Relaxed structures from a DFT study of an O vacancy near the interface of amorphous Al2O3 on ZnO(11-20)

They can include metastable forms and reference structures, such as a clean host or a free molecule. Learned potentials proposed many of the starting structures, and made any amorphous part.

A periodic cell (Al50O138Zn64, charge +1, net moment 1 μB), relaxed in r2SCAN:
252
Lattice="11.2082 0 0 0 10.4233 0 0 0 24.4161" pbc="T T T"
Zn 7.539 2.695 0.272
O 3.917 7.164 0.535
O 9.663 1.753 0.589
Zn 3.815 5.166 0.638
O 7.566 10.057 0.623
Zn 9.555 10.214 0.608
O 7.552 4.611 0.688
Zn 1.864 2.628 0.809
O 1.859 4.62 0.759
Zn 1.972 7.918 0.783
O 1.981 9.823 0.796
O 3.78 2.084 0.865
O 9.469 7.28 0.853
Zn 7.64 7.942 0.863
Zn 3.724 0.079 0.963
Zn 9.302 5.257 0.961
O 6.723 2.092 2.191
Zn 6.638 5.205 2.248
Zn 6.725 0.139 2.331
Zn 10.339 2.529 2.266
O 4.729 4.654 2.293
Zn 4.821 7.809 2.266
O 4.875 9.8 2.343
O 1.029 1.969 2.393
Zn 4.883 2.692 2.411
O 10.406 4.524 2.379
O 1.117 7.187 2.439
O 6.673 7.2 2.375
Zn 10.476 7.824 2.444
O 10.377 9.78 2.354
Zn 1.026 10.405 2.355
Zn 1.03 5.236 2.477
O 3.898 1.97 3.948
O 9.468 1.967 3.934
Zn 7.611 2.63 3.86
O 7.581 4.6 3.914
O 3.901 7.21 3.908
O 7.609 9.793 3.913
Zn 2.021 2.577 3.986
O 2.02 4.556 4.008
Zn 3.867 5.236 3.959
Zn 9.454 5.174 4.003
O 9.479 7.154 4.001
Zn 2.041 7.843 4.031
Zn 7.616 7.809 3.98
O 2.023 9.813 3.982
Zn 3.897 10.411 3.962
Zn 9.473 10.415 3.974
O 6.705 1.962 5.507
Zn 10.424 2.57 5.546
Zn 6.685 5.195 5.543
Zn 4.832 7.8 5.547
O 1.086 1.955 5.602
Zn 4.84 2.593 5.559
O 10.428 4.546 5.591
O 4.814 4.571 5.556
Zn 1.081 5.182 5.625
O 1.093 7.16 5.62
O 6.691 7.17 5.597
Zn 10.431 7.786 5.597
O 4.837 9.773 5.558
O 10.42 9.765 5.583
Zn 1.075 10.403 5.593
Zn 6.702 10.406 5.551
Zn 7.651 2.554 7.126
O 7.637 4.531 7.139
O 3.904 1.946 7.165
O 9.515 1.923 7.181
Zn 2.036 2.571 7.21
O 2.029 4.547 7.231
Zn 3.89 5.18 7.18
Zn 9.505 5.152 7.221
O 9.499 7.131 7.205
O 3.899 7.155 7.166
Zn 2.032 7.781 7.23
Zn 7.639 7.775 7.203
O 7.637 9.749 7.159
O 2.023 9.758 7.198
Zn 3.889 10.392 7.156
Zn 9.502 10.369 7.223
Zn 4.883 2.564 8.747
Zn 6.707 5.156 8.741
O 6.739 1.906 8.764
Zn 10.461 2.522 8.789
O 4.837 4.542 8.799
O 10.45 4.498 8.827
O 6.708 7.131 8.839
Zn 4.846 7.777 8.767
Zn 10.459 7.754 8.791
O 4.842 9.749 8.754
O 10.433 9.728 8.848
Zn 6.717 10.349 8.791
Zn 1.078 10.386 8.802
O 1.134 1.942 8.854
Zn 1.102 5.14 8.861
O 1.115 7.122 8.858
Zn 7.72 2.504 10.339
O 7.661 4.482 10.311
Zn 3.854 10.399 10.315
O 9.575 1.826 10.424
O 3.966 1.957 10.369
Zn 3.901 5.154 10.401
O 3.933 7.13 10.392
O 9.535 7.068 10.386
Zn 7.675 7.709 10.434
Zn 2.068 7.768 10.436
O 2.004 9.733 10.394
O 7.674 9.677 10.374
Zn 2.097 2.563 10.457
O 2.031 4.553 10.502
Zn 9.536 5.078 10.471
Zn 9.548 10.258 10.539
O 4.883 9.772 11.871
O 6.783 1.84 12.017
Zn 10.626 2.377 11.976
Zn 4.888 2.518 12.006
Zn 6.806 5.093 11.968
Zn 10.442 7.615 12.03
Zn 4.863 7.795 11.993
O 1.308 1.826 12.137
O 10.519 4.346 12.065
O 4.894 4.543 12.085
Zn 6.783 10.223 12.054
Zn 1.135 10.277 12.114
Zn 1.143 5.125 12.213
O 6.7 7.074 12.203
O 1.184 7.19 12.204
O 10.463 9.594 12.226
O 7.982 4.148 13.146
O 9.207 6.506 13.137
O 2.601 9.494 13.198
O 3.701 6.894 13.339
O 7.983 9.263 13.268
O 9.301 1.56 13.401
O 3.76 1.666 13.364
Al 7.749 2.456 13.393
O 2.498 4.243 13.42
Al 4.122 10.36 13.449
Al 4.007 5.175 13.527
Al 2.231 7.838 13.54
Al 9.65 4.831 13.619
Al 7.822 7.519 13.56
Al 2.199 2.442 13.729
Al 9.553 9.914 13.927
O 0.204 5.562 14.323
O 0.594 2.886 14.372
O 5.492 9.981 14.402
O 11.059 0.247 14.621
O 6.79 1.982 14.8
Al 10.399 1.959 14.818
O 5.054 4.842 14.938
O 9.813 8.277 14.86
O 9.532 3.735 15.076
Al 11.099 7.071 15.146
O 1.296 8.143 15.063
Al 6.807 0.192 15.294
Al 1.322 4.388 15.263
O 7.428 7.036 15.276
O 8.573 0.016 15.521
O 2.397 0.385 15.717
O 2.599 3.025 15.698
Al 0.972 9.863 15.711
O 2.703 5.578 15.755
Al 5.985 6.129 16.022
Al 6.292 3.004 16.12
Al 3.825 4.215 16.223
O 4.908 7.61 16.239
Al 8.858 7.62 16.257
O 10.186 1.867 16.606
O 6.929 4.663 16.552
O 10.285 6.587 16.642
Al 10.086 3.632 16.744
Al 3.178 1.515 16.808
O 4.687 2.703 16.795
O 0.451 4.4 16.874
Al 3.424 6.756 16.99
O 6.328 10.33 16.951
Al 9.504 0.251 17.05
O 11.07 9.723 17.22
O 7.258 2.371 17.483
O 4.583 5.381 17.474
Al 5.04 9.088 17.513
O 8.571 8.608 17.631
O 3.972 0.073 17.81
O 1.758 6.888 17.768
Al 0.232 5.943 18.001
Al 7.522 4.024 18.066
O 9.236 4.334 18.149
Al 6.982 0.839 18.366
O 2.207 1.645 18.405
O 3.965 7.903 18.43
O 8.729 0.574 18.645
O 2.821 4.189 18.887
Al 7.502 8.136 18.917
Al 11.146 9.035 18.88
Al 1.367 3.067 19.121
Al 4.541 4.54 19.073
O 10.697 7.316 19.13
Al 2.879 0.176 19.171
Al 2.437 7.702 19.189
O 6.226 9.388 19.151
O 6.271 4.078 19.29
O 1.68 9.284 19.289
O 10.915 2.365 19.42
O 0.412 4.752 19.401
Al 10.017 3.933 19.773
O 6.307 1.445 20.045
Al 9.713 1.23 20.098
O 8.636 2.766 20.239
O 10.436 9.928 20.227
O 2.201 6.67 20.507
O 8.116 7.723 20.508
Al 6.975 3.067 20.639
Al 9.786 6.964 20.644
Al 5.686 10.292 20.593
Al 2.357 4.831 20.694
O 3.893 10.314 20.684
O 4.217 4.781 20.806
O 1.82 3.055 20.884
O 9.479 5.223 20.907
O 6.878 4.389 21.84
O 11.021 7.618 21.781
O 6.645 9.626 21.903
O 10.11 1.163 21.978
Al 10.881 9.93 21.992
O 1.37 0.186 22.069
Al 1.661 1.99 22.222
Al 5.293 5.093 22.15
O 5.45 6.855 22.174
Al 1.591 7.097 22.167
Al 7.092 7.776 22.174
O 1.823 5.277 22.373
Al 3.111 10.118 22.383
Al 8.66 4.942 22.53
O 2.916 8.281 22.559
O 3.306 1.582 22.744
O 8.481 6.791 22.795
O 8.766 3.274 23.067
Al 10.11 2.267 23.372
Al 4.563 7.926 23.442
O 0.663 2.791 23.493
O 4.619 4.171 23.524
O 10.168 9.219 23.466
O 6.128 1.568 23.634
O 10.286 5.3 23.605
Al 10.221 7.359 23.57
O 4.509 9.811 23.594
Al 4.559 2.395 23.699
Al 6.356 10.152 23.664
Al 0.831 5.06 23.778
O 0.861 6.975 23.93
O 6.374 8.233 23.868

A periodic cell (Al50O138Zn64, charge +1, net moment 1 μB), relaxed in r2SCAN:
252
Lattice="11.2082 0 0 0 10.4233 0 0 0 24.4161" pbc="T T T"
Zn 7.527 2.713 0.262
O 3.92 7.177 0.523
O 9.671 1.762 0.581
Zn 3.813 5.179 0.628
O 7.559 10.07 0.598
Zn 9.551 10.223 0.598
O 1.857 4.628 0.748
O 7.546 4.634 0.67
Zn 1.869 2.639 0.805
O 9.46 7.293 0.836
Zn 1.968 7.925 0.772
Zn 7.629 7.958 0.84
O 1.984 9.831 0.784
O 3.784 2.094 0.859
Zn 3.727 0.087 0.957
Zn 9.3 5.269 0.954
O 6.728 2.102 2.176
Zn 6.639 5.217 2.24
Zn 6.727 0.146 2.315
Zn 10.343 2.534 2.26
O 4.729 4.664 2.284
Zn 4.819 7.817 2.264
O 4.877 9.808 2.337
O 10.377 9.785 2.342
Zn 1.028 10.408 2.348
O 1.034 1.974 2.384
Zn 4.887 2.7 2.407
O 10.404 4.531 2.368
O 1.116 7.194 2.431
O 6.675 7.213 2.36
Zn 10.471 7.829 2.433
Zn 1.031 5.242 2.469
O 3.904 1.974 3.944
O 9.474 1.97 3.928
Zn 7.616 2.632 3.852
O 7.582 4.604 3.903
O 3.904 7.213 3.907
O 7.612 9.798 3.898
Zn 2.025 2.577 3.982
O 2.021 4.558 4
Zn 3.87 5.237 3.957
Zn 9.457 5.176 4
O 9.483 7.157 3.996
Zn 2.041 7.844 4.028
Zn 7.618 7.813 3.972
O 2.026 9.814 3.974
Zn 3.902 10.413 3.961
Zn 9.478 10.415 3.968
O 6.713 1.96 5.499
Zn 10.431 2.566 5.544
Zn 6.69 5.193 5.54
Zn 6.71 10.402 5.545
O 1.094 1.952 5.599
Zn 4.846 2.59 5.56
O 10.432 4.544 5.585
O 4.818 4.57 5.553
Zn 1.087 5.178 5.624
O 1.099 7.157 5.621
O 6.699 7.169 5.593
Zn 4.836 7.796 5.551
Zn 10.435 7.782 5.598
O 4.844 9.77 5.554
O 10.427 9.762 5.576
Zn 1.083 10.398 5.594
Zn 7.66 2.547 7.121
O 7.644 4.526 7.134
O 7.649 9.742 7.149
O 3.915 1.937 7.166
O 9.526 1.916 7.179
Zn 2.046 2.561 7.21
O 2.037 4.538 7.228
Zn 9.514 5.145 7.221
Zn 3.899 5.17 7.186
O 3.91 7.147 7.174
O 9.51 7.125 7.212
Zn 2.041 7.771 7.236
Zn 7.647 7.767 7.206
O 2.034 9.749 7.196
Zn 3.901 10.381 7.162
Zn 9.514 10.359 7.223
Zn 6.715 5.144 8.741
O 6.749 1.896 8.757
Zn 4.891 2.55 8.755
Zn 10.474 2.51 8.789
O 4.844 4.529 8.805
O 10.461 4.488 8.826
O 6.724 7.12 8.847
Zn 10.469 7.738 8.806
Zn 4.857 7.759 8.784
O 4.858 9.732 8.755
O 10.45 9.715 8.845
Zn 6.733 10.337 8.787
Zn 1.097 10.369 8.811
O 1.147 1.926 8.855
Zn 1.117 5.124 8.866
O 1.128 7.108 8.867
Zn 7.732 2.49 10.333
O 7.673 4.47 10.308
Zn 3.885 10.369 10.331
O 9.589 1.816 10.425
O 3.981 1.929 10.376
Zn 3.915 5.129 10.422
O 3.949 7.107 10.413
O 9.554 7.055 10.413
Zn 2.083 7.745 10.45
Zn 7.691 7.701 10.447
O 2.033 9.71 10.396
O 7.694 9.666 10.364
Zn 2.113 2.536 10.461
O 2.043 4.527 10.504
Zn 9.548 5.063 10.473
Zn 9.569 10.245 10.54
O 4.913 9.732 11.886
O 6.798 1.82 12.005
Zn 10.639 2.365 11.978
Zn 4.9 2.483 12.022
Zn 6.812 5.076 11.966
Zn 4.87 7.745 12.03
O 1.315 1.795 12.138
O 10.529 4.34 12.071
O 4.908 4.505 12.092
Zn 10.46 7.604 12.059
Zn 1.182 10.24 12.126
Zn 6.807 10.205 12.057
Zn 1.163 5.102 12.218
O 6.717 7.053 12.223
O 1.218 7.164 12.228
O 10.505 9.589 12.216
O 7.998 4.135 13.137
O 9.219 6.509 13.198
O 8.041 9.244 13.221
O 2.651 9.435 13.211
O 9.303 1.544 13.407
O 3.755 1.626 13.369
Al 7.749 2.444 13.387
O 2.491 4.201 13.432
O 3.755 6.801 13.399
Al 4.156 10.33 13.463
Al 9.658 4.823 13.624
Al 4.042 5.055 13.586
Al 7.824 7.529 13.578
Al 2.287 7.777 13.569
Al 2.195 2.404 13.728
Al 9.577 9.931 13.902
O 0.228 5.553 14.327
O 0.596 2.873 14.369
O 5.541 9.991 14.413
O 11.08 0.256 14.619
O 6.76 2.024 14.784
Al 10.402 1.955 14.822
O 5.009 4.4 14.934
O 9.894 8.325 14.85
O 9.537 3.729 15.075
Al 11.129 7.068 15.136
O 1.344 8.124 15.084
Al 6.791 0.274 15.344
Al 1.33 4.368 15.255
O 7.462 7.195 15.34
O 8.557 0.01 15.523
O 2.414 0.377 15.744
O 2.745 5.577 15.744
Al 0.985 9.858 15.712
O 2.568 3.008 15.757
Al 6.152 3.218 15.945
Al 8.933 7.735 16.248
Al 3.785 4.2 16.293
O 4.903 7.72 16.273
Al 6.148 6.429 16.392
O 6.933 4.832 16.517
O 10.189 1.864 16.608
O 10.292 6.623 16.632
Al 10.082 3.626 16.742
Al 3.159 1.535 16.851
O 4.67 2.746 16.948
O 0.442 4.412 16.863
Al 3.409 6.795 16.979
O 6.313 10.399 17.008
Al 9.493 0.255 17.053
O 11.068 9.733 17.218
O 7.246 2.501 17.313
O 4.615 5.462 17.476
Al 5.01 9.149 17.581
O 8.638 8.686 17.658
O 1.736 6.887 17.752
O 3.949 0.115 17.863
Al 7.513 4.091 17.979
Al 0.212 5.948 17.987
O 9.231 4.356 18.137
Al 6.978 1.058 18.277
O 2.153 1.645 18.423
O 3.906 7.933 18.422
O 8.682 0.657 18.619
O 2.815 4.203 18.83
Al 7.521 8.214 18.892
Al 11.113 9.039 18.875
Al 4.545 4.511 19.027
Al 1.346 3.088 19.106
O 10.68 7.316 19.13
Al 2.831 0.191 19.201
O 6.298 4.119 19.247
Al 2.392 7.707 19.18
O 6.128 9.259 19.164
O 1.639 9.288 19.311
O 10.895 2.382 19.42
O 0.401 4.761 19.389
Al 10 3.945 19.764
O 6.283 1.472 19.966
Al 9.687 1.252 20.093
O 8.622 2.777 20.244
O 10.382 9.94 20.211
O 2.197 6.672 20.5
O 8.089 7.695 20.457
Al 5.673 10.3 20.534
Al 6.965 3.104 20.602
Al 9.771 6.964 20.646
Al 2.363 4.843 20.678
O 3.881 10.34 20.688
O 4.223 4.759 20.766
O 1.826 3.075 20.862
O 9.47 5.225 20.902
O 6.867 4.405 21.82
O 11.017 7.628 21.768
O 6.64 9.651 21.86
O 1.359 0.208 22.042
O 10.102 1.181 21.97
Al 10.869 9.949 21.976
Al 5.277 5.1 22.126
Al 7.074 7.788 22.139
Al 1.652 2.014 22.205
O 5.432 6.862 22.151
Al 1.587 7.104 22.16
O 1.831 5.284 22.364
Al 3.102 10.136 22.379
Al 8.651 4.954 22.524
O 2.905 8.297 22.55
O 3.287 1.599 22.746
O 8.482 6.815 22.753
O 8.754 3.288 23.068
Al 10.102 2.283 23.364
Al 4.556 7.94 23.426
O 0.653 2.826 23.473
O 4.608 4.184 23.506
O 10.167 9.233 23.451
O 6.121 1.585 23.61
O 10.278 5.316 23.59
Al 10.221 7.372 23.556
O 4.507 9.825 23.582
Al 6.353 10.17 23.63
Al 4.552 2.409 23.688
Al 0.826 5.053 23.761
O 6.375 8.249 23.829
O 0.857 6.98 23.918

A periodic cell (Al50O138Zn64, charge +2), relaxed in r2SCAN:
252
Lattice="11.2082 0 0 0 10.4233 0 0 0 24.4161" pbc="T T T"
Zn 7.578 2.721 0.289
O 3.966 7.202 0.528
O 9.672 1.81 0.644
O 7.588 4.654 0.631
Zn 3.859 5.209 0.644
O 7.59 10.105 0.639
Zn 9.572 10.263 0.644
O 1.904 4.675 0.782
Zn 2.016 7.949 0.789
O 2.015 9.858 0.773
O 3.826 2.12 0.876
Zn 1.928 2.689 0.862
O 9.48 7.292 0.859
Zn 7.666 7.999 0.884
Zn 3.754 0.117 0.982
Zn 9.333 5.279 0.976
O 6.756 2.129 2.187
Zn 6.679 5.228 2.219
Zn 1.06 0.003 2.346
Zn 10.382 2.562 2.32
O 4.77 4.684 2.291
Zn 4.85 7.836 2.278
O 4.904 9.826 2.348
Zn 6.744 0.179 2.351
O 1.063 1.99 2.404
Zn 4.919 2.725 2.432
O 10.441 4.555 2.381
O 1.143 7.223 2.428
O 6.699 7.221 2.364
Zn 10.499 7.851 2.448
O 10.408 9.806 2.364
Zn 1.061 5.276 2.497
O 3.921 1.986 3.946
Zn 7.636 2.65 3.869
O 7.607 4.62 3.89
O 3.917 7.226 3.899
O 7.633 9.807 3.911
Zn 3.917 0.006 3.966
Zn 9.495 0.006 3.986
O 9.487 1.98 3.953
Zn 2.048 2.593 4.006
O 2.048 4.571 4.012
Zn 9.476 5.195 4.01
Zn 3.895 5.253 3.956
O 9.5 7.171 3.992
Zn 7.637 7.824 3.977
Zn 2.062 7.863 4.034
O 2.044 9.831 3.974
O 6.718 1.967 5.497
O 4.834 4.576 5.549
Zn 6.702 5.2 5.524
Zn 4.846 7.805 5.543
Zn 6.717 10.412 5.548
O 1.1 1.961 5.605
Zn 4.856 2.601 5.565
Zn 10.441 2.578 5.566
O 10.447 4.553 5.588
Zn 1.099 5.189 5.627
O 1.106 7.166 5.607
O 6.702 7.173 5.577
Zn 10.448 7.794 5.594
O 4.855 9.777 5.553
O 10.437 9.771 5.589
Zn 1.089 10.41 5.587
Zn 7.657 2.553 7.12
O 7.647 4.528 7.121
O 3.903 7.152 7.15
Zn 3.894 10.391 7.142
O 3.909 1.943 7.157
O 9.519 1.92 7.184
Zn 2.044 2.571 7.215
O 2.04 4.545 7.231
Zn 3.899 5.179 7.168
Zn 9.512 5.152 7.214
O 9.506 7.128 7.188
Zn 2.041 7.78 7.221
Zn 7.648 7.773 7.182
O 7.647 9.746 7.152
O 2.03 9.757 7.192
Zn 9.508 10.368 7.223
O 6.734 1.896 8.75
Zn 4.881 2.557 8.74
Zn 6.707 5.145 8.716
O 4.843 9.739 8.739
Zn 10.458 2.515 8.791
O 4.839 4.532 8.788
O 10.452 4.489 8.821
O 1.116 7.114 8.842
O 6.704 7.118 8.803
Zn 4.845 7.769 8.753
Zn 10.465 7.75 8.768
Zn 6.716 10.341 8.774
Zn 1.073 10.38 8.786
O 1.129 1.934 8.85
Zn 1.101 5.134 8.852
O 10.431 9.722 8.854
Zn 7.711 2.491 10.321
O 7.658 4.467 10.291
Zn 3.835 10.391 10.278
O 9.562 1.808 10.422
O 3.95 1.946 10.356
Zn 2.084 2.554 10.449
Zn 3.89 5.142 10.375
O 3.922 7.115 10.373
O 9.534 7.062 10.356
Zn 7.672 7.694 10.386
Zn 2.064 7.757 10.417
O 1.988 9.722 10.386
O 7.668 9.663 10.365
O 2.022 4.541 10.501
Zn 9.528 5.073 10.451
Zn 9.538 10.243 10.537
O 4.85 9.753 11.837
Zn 6.784 5.067 11.936
O 6.762 1.819 11.998
Zn 10.607 2.36 11.963
Zn 4.869 2.5 11.99
Zn 10.446 7.609 11.989
Zn 4.842 7.775 11.974
Zn 6.752 10.201 12.021
O 1.287 1.812 12.135
O 10.509 4.325 12.051
O 4.87 4.525 12.069
O 6.686 7.057 12.13
Zn 1.116 10.26 12.088
Zn 1.126 5.118 12.195
O 1.175 7.177 12.187
O 10.44 9.58 12.259
O 7.962 4.128 13.13
O 9.213 6.502 13.085
O 2.558 9.487 13.21
O 3.679 6.881 13.337
O 7.931 9.254 13.284
O 9.278 1.544 13.415
O 3.737 1.647 13.357
Al 7.725 2.433 13.37
O 2.469 4.234 13.435
Al 4.092 10.337 13.405
Al 3.985 5.159 13.504
Al 7.799 7.487 13.482
Al 2.2 7.823 13.536
Al 9.63 4.824 13.582
Al 2.179 2.428 13.707
Al 9.513 9.877 13.945
O 0.187 5.554 14.318
O 0.59 2.862 14.39
O 5.441 9.924 14.363
O 10.982 0.23 14.7
O 6.784 1.921 14.782
Al 10.374 1.972 14.812
O 5.029 4.797 14.91
O 9.715 8.226 14.902
O 1.231 8.13 15.05
O 9.523 3.743 15.058
O 7.372 6.88 15.118
Al 11.041 7.054 15.14
Al 6.768 0.114 15.239
Al 1.332 4.384 15.249
O 8.526 10.373 15.553
O 2.601 2.997 15.712
Al 0.934 9.827 15.726
O 2.345 0.346 15.787
O 2.708 5.555 15.774
Al 5.961 6.068 15.938
Al 6.298 2.928 16.11
Al 3.834 4.179 16.214
Al 8.722 7.428 16.218
O 4.917 7.558 16.247
O 6.914 4.599 16.53
O 10.139 1.914 16.631
Al 10.091 3.693 16.715
O 10.248 6.557 16.652
Al 3.162 1.495 16.821
O 4.7 2.662 16.803
O 0.462 4.42 16.86
O 6.249 10.283 16.888
Al 9.512 0.312 16.978
Al 3.435 6.719 17.001
O 10.989 9.707 17.253
O 7.297 2.289 17.486
O 4.602 5.339 17.469
Al 5.034 9.041 17.51
O 7.847 7.775 17.63
O 3.969 0.054 17.841
O 1.756 6.923 17.769
Al 7.52 3.967 18.032
Al 0.229 5.984 17.991
O 9.215 4.309 18.14
Al 6.834 0.785 18.319
O 2.228 1.682 18.444
O 3.998 7.856 18.449
O 8.52 0.021 18.489
O 2.843 4.236 18.946
Al 11.194 9.105 18.929
Al 7.828 8.762 19.009
Al 4.577 4.546 19.083
O 10.651 7.414 19.129
Al 2.899 0.213 19.207
Al 1.399 3.124 19.153
Al 2.459 7.711 19.195
O 6.185 9.474 19.169
O 6.316 4.081 19.283
O 1.711 9.306 19.315
O 0.386 4.787 19.36
O 10.949 2.394 19.463
Al 10.02 3.975 19.747
O 6.296 1.485 20.027
O 8.669 2.689 20.237
O 10.446 10.034 20.253
Al 9.881 1.335 20.362
O 2.211 6.682 20.515
O 8.197 7.938 20.516
Al 7.005 3.069 20.644
Al 5.669 10.358 20.629
Al 9.778 7.03 20.683
O 3.894 10.361 20.716
O 4.292 4.807 20.821
Al 2.447 4.858 20.755
O 1.825 3.107 20.926
O 9.476 5.262 20.876
O 6.938 4.402 21.832
O 11.078 7.752 21.765
O 6.674 9.707 21.905
O 1.412 0.208 22.094
O 10.226 1.173 22.115
Al 10.953 9.877 22.054
Al 5.367 5.131 22.167
O 5.521 6.895 22.164
Al 1.642 7.139 22.183
Al 7.148 7.857 22.157
Al 1.697 2.024 22.265
O 1.899 5.324 22.413
Al 3.145 10.151 22.424
Al 8.706 4.968 22.534
O 2.972 8.31 22.559
O 8.562 6.843 22.714
O 3.345 1.621 22.763
O 8.842 3.294 23.038
Al 4.623 7.96 23.443
Al 10.181 2.329 23.463
O 0.721 2.855 23.54
O 4.672 4.214 23.53
O 10.185 9.239 23.521
O 6.171 1.617 23.625
O 10.327 5.342 23.595
Al 10.251 7.39 23.601
O 4.555 9.844 23.61
Al 4.602 2.44 23.713
Al 6.394 10.204 23.675
Al 0.876 5.092 23.797
O 6.443 8.28 23.848
O 0.887 7.019 23.924
